crystal & space group & case & functional & result \\
\hline
AgCO$_{3}$ & C2/c & 300 K & DFT (r2SCAN) & lattice thermal conductivity at a crystallite size of 100 nm 3.2 W/mK; phonon thermal diffusivity D$_{ph}$ 1.7 mm²/s; heat-capacity-weighted anharmonic linewidth (% of frequency) 2.9 \\
CaCu$_{3}$Sn$_{4}$O$_{12}$ & Im-3 & 300 K & DFT (r2SCAN) & lattice thermal conductivity at a crystallite size of 100 nm 4.0 W/mK; C$_{V}$ per unit volume 2.85 MJ/(m³ K); heat-capacity-weighted anharmonic linewidth (% of frequency) 2.5; third- to second-order force ratio F$_{3}$/F$_{2}$ in percent at classical thermal displacements 15 \\